Calculations on trigonal Rh3SrO6 (P-31m, No. 162) with DFT-r2SCAN (remark: the magnetic order is undecided) yield a magnetic moment of 0.00 μB/atom.

Calculations on trigonal Be2Co3Si (P-3m1, No. 164) with DFT-r2SCAN yield a magnetic moment of 0.00 μB/atom.

Calculations on cubic Mg3Y5 (Im-3m, No. 229) with DFT-PBE yield a magnetic moment of 0.00 μB/atom.

Calculations on Cs2LiPdCl6 (P4/mmm) with r²SCAN+rVV10 yield a magnetic moment of 0.00 μB/atom.

With DFT-r2SCAN, we obtain for cubic TlYb3C (Pm-3m, No. 221) a magnetic moment of 0.42 μB/atom.

Calculations on rhombohedral TbLiO2 (R-3m, No. 166) with DFT-r2SCAN (remark: 4f moments left out) yield a magnetic moment of 0.00 μB/atom.

Calculations on trigonal Pa2CoO6 (P-3m1, No. 164) with r²SCAN+U yield a magnetic moment of 0.00 μB/atom.

Calculations on tetragonal CrGeO4 (I41md, No. 109) with r²SCAN+rVV10 yield a magnetic moment of 0.33 μB/atom.

With DFT-r2SCAN, we obtain for YNiGa2 (Cmcm) a magnetic moment of 0.00 μB/atom.

With r²SCAN+rVV10, we obtain for SrEuS2 (R-3m) (remark: the magnetic order is undecided) a magnetic moment of 1.75 μB/atom.

Calculations on trigonal BiZnSrH (P3m1, No. 156) with DFT-HSE06 yield a magnetic moment of 0.00 μB/atom.

With r²SCAN+rVV10, we obtain for rhombohedral SmRbO2 (R-3m, No. 166) (remark: 4f moments left out) a magnetic moment of 0.00 μB/atom.

With DFT-PBE, we obtain for monoclinic BaAs3 (C2/m, No. 12) a magnetic moment of 0.00 μB/atom.

With DFT-PBE, we obtain for rhombohedral Hf3Mn2O8 (R-3m, No. 166) a magnetic moment of 0.00 μB/atom.

Calculations on tetragonal IrLaAs (I41md, No. 109) with DFT-r2SCAN yield a magnetic moment of 0.00 μB/atom.

With DFT-r2SCAN, we obtain for hauerite (MnS2) (Pa-3) a magnetic moment of 0.00 μB/atom.

With r²SCAN+U, we obtain for orthorhombic Cr2RbF6 (Pnma, No. 62) a magnetic moment of 0.78 μB/atom.

With DFT-r2SCAN, we obtain for Mn6Pt9Ga4 (P-4m2) (remark: the magnetic order is undecided) a magnetic moment of 0.00 μB/atom.

With DFT-PBE, we obtain for Ba3Ca3InBi2 (P-62m) a magnetic moment of 0.10 μB/atom.

Calculations on monoclinic Ni2LiF6 (C2, No. 5) with r²SCAN+U yield a magnetic moment of 0.00 μB/atom.

Calculations on tetragonal Na4SI2 (I4/mmm, No. 139) with HSEsol yield a magnetic moment of 0.00 μB/atom.

Calculations on monoclinic BiCsS2 (P21/c, No. 14) with DFT-r2SCAN yield a magnetic moment of 0.00 μB/atom.

Calculations on rhombohedral NiLiBr3 (R3c, No. 161) with r²SCAN+U+rVV10 yield a magnetic moment of 0.00 μB/atom.

With DFT-r2SCAN, we obtain for Ca2MnNi3 (R-3m) a magnetic moment of 0.71 μB/atom.